{"compound": "isolated In adatom on H-covered Ru(0001) (1 ML H, fcc sites)", "method": "RPBE", "remark": "the same calculation in r2SCAN+rVV10 missed its lab check on metal adatoms", "energy of adsorption from the free atom (negative for stable adsorption) [eV]": -1.904}
{"compound": "single boron atom on the (110) face of tungsten", "method": "RPBE", "remark": "not checked against measurements", "energy of adsorption from the free atom (negative for stable adsorption) [eV]": -6.089}
{"compound": "single nickel atom on the (0001) face of hafnium", "method": "DFT (PBEsol)", "remark": "the same calculation in r2SCAN+rVV10 missed its lab check on metal adatoms", "energy of adsorption from the free atom (negative for stable adsorption) [eV]": -5.666}
{"compound": "a single Rh adatom on Ag(111)", "method": "DFT (PBEsol)", "remark": "the same calculation in r2SCAN+rVV10 missed its lab check on metal adatoms", "energy of adsorption from the free atom (negative for stable adsorption) [eV]": -3.402}